Computed values

amorphous SiO2 with 4.1 OH per nm², reaction [C11H19O2]* + RuO4 → [C11H19O2]O2RuO2* at a full inhibitor layer of 2,2,6,6-tetramethyl-3,5-heptanedione (enol) (bound by Hthd + OH* → C11H19O2* + H2O; 1.4 per nm²), 1.45 nm² cell, gas at 10 Pa by transition-state theory on r²SCAN+rVV10 (remark: not checked against measurements; one patch of a glass that a learned potential made; the reference layer relaxed to a lower form; the slab has a lower form; with estimated vibrations) -> Ea(from adsorbed state, 250 °C) in the Arrhenius rate law 0.60 eV, log₁₀ of the Arrhenius prefactor for the surface reaction starting from the adsorbed state, in s⁻¹, at 250 °C 11.7, log10 of the forward rate constant from the adsorbed state (s⁻¹) at 250 °C 5.9, log kb (base 10, backward reaction, s⁻¹) at 250 °C -0.8, log10 of the site-normalised forward rate (s⁻¹) at 250 °C, reverse step neglected -1.5